Calculated properties

adsorbed MoOI2 on Si-terminated Mo5Si3(110); detailed balance with unit sticking on rev-vdW-DF2 (remark: this method missed its lab check on binding energies); log10 of the desorption rate constant in s⁻¹ at 200 °C -31.0; log10 of the desorption rate constant in s⁻¹ at 300 °C -22.2; log10 of the desorption rate constant in s⁻¹ at 400 °C -16.0
CH2NH surface species on NiSi(010) with Ni and Si in the outermost layer (axis lengths b < a < c); detailed balance with unit sticking on r²SCAN+rVV10//rev-vdW-DF2 (remark: the same calculation in rev-vdW-DF2 missed its lab check on binding energies); log10 of the desorption rate constant in s⁻¹ at 200 °C -11.7; log10 of the desorption rate constant in s⁻¹ at 300 °C -6.6; log10 of the desorption rate constant in s⁻¹ at 400 °C -3.0
Br2 adsorbed on the Si-terminated (112) surface of tetragonal MoSi2; detailed balance with unit sticking on r²SCAN+rVV10//rev-vdW-DF2 (remark: the same calculation in rev-vdW-DF2 missed its lab check on binding energies); log10 of the desorption rate constant in s⁻¹ at 200 °C -1.0; log10 of the desorption rate constant in s⁻¹ at 300 °C 1.7; log10 of the desorption rate constant in s⁻¹ at 400 °C 3.7
CH3I/Co(0001); detailed balance with unit sticking on r²SCAN+rVV10//rev-vdW-DF2 (remark: the same calculation in rev-vdW-DF2 missed its lab check on binding energies); log10 of the desorption rate constant in s⁻¹ at 200 °C 4.1; log10 of the desorption rate constant in s⁻¹ at 300 °C 5.9; log10 of the desorption rate constant in s⁻¹ at 400 °C 7.1
Hacac adsorbed on Rh(211), Hacac: acetylacetone (enol); detailed balance with unit sticking on rev-vdW-DF2 (remark: this method missed its lab check on binding energies); log10 of the desorption rate constant in s⁻¹ at 200 °C -2.4; log10 of the desorption rate constant in s⁻¹ at 300 °C 1.2; log10 of the desorption rate constant in s⁻¹ at 400 °C 3.7
WO2Cl2 adsorbed on Si-terminated tetragonal WSi2(112); detailed balance with unit sticking on RPBE//rev-vdW-DF2 (remark: the same calculation in rev-vdW-DF2 missed its lab check on binding energies); log10 of the desorption rate constant in s⁻¹ at 200 °C 3.5; log10 of the desorption rate constant in s⁻¹ at 300 °C 6.0; log10 of the desorption rate constant in s⁻¹ at 400 °C 7.7
NO/Ir(111); detailed balance with unit sticking on optB88-vdW//rev-vdW-DF2 (remark: the same calculation in rev-vdW-DF2 missed its lab check on binding energies); log10 of the desorption rate constant in s⁻¹ at 200 °C -5.4; log10 of the desorption rate constant in s⁻¹ at 300 °C -1.6; log10 of the desorption rate constant in s⁻¹ at 400 °C 1.1
adsorbed I2 on Si-terminated TaSi2(10-12); detailed balance with unit sticking on RPBE//rev-vdW-DF2 (remark: the same calculation in rev-vdW-DF2 missed its lab check on binding energies); log10 of the desorption rate constant in s⁻¹ at 200 °C 12.8; log10 of the desorption rate constant in s⁻¹ at 300 °C 13.2; log10 of the desorption rate constant in s⁻¹ at 400 °C 13.4
SiH3N(CH3)2 adsorbed on Si-terminated Mo3Si(110); detailed balance with unit sticking on r²SCAN+rVV10//rev-vdW-DF2 (remark: the same calculation in rev-vdW-DF2 missed its lab check on binding energies); log10 of the desorption rate constant in s⁻¹ at 200 °C -6.5; log10 of the desorption rate constant in s⁻¹ at 300 °C -2.0; log10 of the desorption rate constant in s⁻¹ at 400 °C 1.1
cyclo[C(CH2CH3)(SiH3)CHCHCHCH] on Ru/Si-terminated CsCl-type RuSi(110); detailed balance with unit sticking on rev-vdW-DF2 (remark: this method missed its lab check on binding energies); log10 of the desorption rate constant in s⁻¹ at 200 °C -6.6; log10 of the desorption rate constant in s⁻¹ at 300 °C -1.9; log10 of the desorption rate constant in s⁻¹ at 400 °C 1.3
cyclo[C(CH3)CH2CH2CH2CH] adsorbed on Si-terminated ZrSi2(021) (axes c < a < b); detailed balance with unit sticking on r²SCAN+rVV10//rev-vdW-DF2 (remark: the same calculation in rev-vdW-DF2 missed its lab check on binding energies); log10 of the desorption rate constant in s⁻¹ at 200 °C 5.4; log10 of the desorption rate constant in s⁻¹ at 300 °C 7.6; log10 of the desorption rate constant in s⁻¹ at 400 °C 9.1
adsorbed CH3CH2CH3 on Si-terminated CoSi2(111); detailed balance with unit sticking on r²SCAN+rVV10//rev-vdW-DF2 (remark: the same calculation in rev-vdW-DF2 missed its lab check on binding energies); log10 of the desorption rate constant in s⁻¹ at 200 °C 12.4; log10 of the desorption rate constant in s⁻¹ at 300 °C 12.8; log10 of the desorption rate constant in s⁻¹ at 400 °C 13.0
adsorbed AlBr(N(CH3)2)2 on the aluminum-terminated (110) surface of Al3Ti; detailed balance with unit sticking on optB88-vdW//rev-vdW-DF2 (remark: the same calculation in rev-vdW-DF2 missed its lab check on binding energies); log10 of the desorption rate constant in s⁻¹ at 200 °C -10.1; log10 of the desorption rate constant in s⁻¹ at 300 °C -4.9; log10 of the desorption rate constant in s⁻¹ at 400 °C -1.3
SiH3CH2CHCH2 on MnP-type RhSi(011), Si-terminated, in the b < a < c axis setting; detailed balance with unit sticking on optB88-vdW//rev-vdW-DF2 (remark: the same calculation in rev-vdW-DF2 missed its lab check on binding energies); log10 of the desorption rate constant in s⁻¹ at 200 °C 7.1; log10 of the desorption rate constant in s⁻¹ at 300 °C 9.1; log10 of the desorption rate constant in s⁻¹ at 400 °C 10.5
SiH2I2 adsorbed on Co/Si-terminated CoSi(100); detailed balance with unit sticking on optB88-vdW//rev-vdW-DF2 (remark: the same calculation in rev-vdW-DF2 missed its lab check on binding energies; an adsorbate has partly split; some starts fell apart, so it may be short-lived); log10 of the desorption rate constant in s⁻¹ at 200 °C -8.0; log10 of the desorption rate constant in s⁻¹ at 300 °C -3.7; log10 of the desorption rate constant in s⁻¹ at 400 °C -0.7
adsorbed TiI3 on the Al-terminated γ-TiAl(110) surface; detailed balance with unit sticking on optB88-vdW//rev-vdW-DF2 (remark: the same calculation in rev-vdW-DF2 missed its lab check on binding energies); log10 of the desorption rate constant in s⁻¹ at 200 °C -13.5; log10 of the desorption rate constant in s⁻¹ at 300 °C -8.1; log10 of the desorption rate constant in s⁻¹ at 400 °C -4.3